Calculations on the reaction Hf* + 4 F* + 3 H2(g) → Hf vacancy + HfH3F(g) + 3 HF(g) at a top Hf atom (originally bonded to 5 F and 1 O) on amorphous HfO2 with 6.7 F per nm² (1.19 nm² cell) with HSE06-D3(BJ)//r²SCAN+rVV10 (remark: r2SCAN+rVV10 missed its lab check on which materials etch; one patch of a glass that a learned potential made; the surface is metastable, as it has a lower form) yield an overall reaction energy per atom removed of 10.37 eV.
Calculations on clean RuAl(110) with adsorbed B₂H₆ (molecularly adsorbed at 1.00 per nm²) with RPBE (remark: at best metastable, as a reacted form is lower in r2SCAN+rVV10) yield a shortest bond from adsorbate B to surface Ru of 2.25 Å.
With ωB97M-V//ωB97X-D3(BJ), we obtain for gas-phase O atom loss from TeO⁺ to form Te⁺ (remark: not checked against measurements) a dissociation energy at 0 K of 3.23 eV.
Calculations on wurtzite AlN with 4.17% Cr on the cation sublattice (cell and ions relaxed to zero stress, single Al₄₆Cr₂N₄₈ SQS cell) with HSE06 yield a static permittivity perpendicular to c (at fixed strain) of 8.02 and a static permittivity along c (at fixed strain) of 9.49.
Calculations on a Zn atom (bonded to 4 O; 3.08 Å from the defect) at interstitial H (charge -1; as H on metal; nearest metals In at 1.8 Å, Zn at 2.3 Å, Zn at 2.7 Å, Zn at 2.9 Å and Zn at 3.0 Å) in amorphous In-Zn-O with In:Zn = 1:1 with LAK on r²SCAN geometries (remark: such values missed their lab check; a learned potential made the glass; usually not the lowest form at this charge; includes a lasting rearrangement of the glass) yield a quadrupole coupling C_Q of ⁶⁷Zn of -25.4 MHz.
Calculations on one Ne atom in amorphous carbon-doped silicon oxide (SiCOH) with a methyl/Si molar ratio of unity (represented by Si₂₂C₂₂O₃₃H₆₆) (most favorable site in one cell, center to nearest glass atom 2.54 Å before insertion, shortest contact after insertion 2.61 Å for Ne–H) with rev-vdW-DF2 on r²SCAN+rVV10 geometries (remark: not checked against measurements; the glass is a bond-switching model) yield a solution energy (from the free gas, negative if bound) of -0.08 eV.
With transition-state theory on r²SCAN+rVV10, we obtain for MoCl5 adsorbed on a full inhibitor layer of benzenethiol (bound by PhSH + OH* → C6H5S* + H2O; 2.7 per nm²) on a-Al₂O₃ slab with 7.2 surface OH per nm² (cell footprint 1.11 nm², gas pressure set to 10 Pa) (remark: not checked against measurements; one patch of a glass that a learned potential made; the slab has a lower form; with estimated vibrations) a log10 of the equilibrium fractional coverage by the intact molecule, ignoring reactions (400 °C) of -3.5.
With r²SCAN+rVV10, we obtain for the reaction AsH2* + H* → AsH* + H2(g) (elimination from an adsorbed fragment; the group's H leaves with the other site's H) at neighbouring atoms of two dimers in one row (Si-AsH2 and Si-H) on 2×1-reconstructed Si(001), otherwise H-terminated (surface supercell of 2.36 nm²) (remark: not checked against measurements) a reaction energy (to the separated products, at the best site found) of 1.25 eV.